{"compound": "a free-standing (111) film of 5 cation layers cut from cubic P-43m HfO2", "system": "with 2 H2O taken up on each face per 44 Å² cell", "method": "r2SCAN+rVV10", "remark": "not checked against measurements; the film left that phase as it relaxed, and what it became depends on the search", "surface excess stress per side of the slab, parallel to the 7.16 Å cell axis (negative if compressive) [N/m]": -2.35, "half the slab's total excess 2D stress perpendicular to the 7.16 Å lattice vector (tensile positive) [N/m]": 0.65, "abs. excess shear stress (per face, along the 7.16 Å cell axis) [N/m]": 0.78}